compound & system & theory & remark & average Bader charge of the cations in cation plane 13 [e] & average Bader charge of the cations in cation plane 14 [e] & average Bader charge of the cations in cation plane 15 [e] & average Bader charge of the cations in cation plane 16 [e] & average Bader charge of the cations in cation plane 17 [e] \\
\hline
metal-ferroelectric-metal stack of (001)-oriented P4mm PbZr$_{0.5}$Ti$_{0.5}$O$_{3}$ and Ir(001) electrodes at zero bias & 17 cation planes thick, ending in (Zr,Ti)O2, ordered alloy, fcc Ir strained to fit the film, abrupt single-domain model, planes counted from the interface that the polarization points away from & r²SCAN+rVV10 & not checked against measurements & 2.46 & 1.40 & 2.46 & 1.39 & 2.17 \\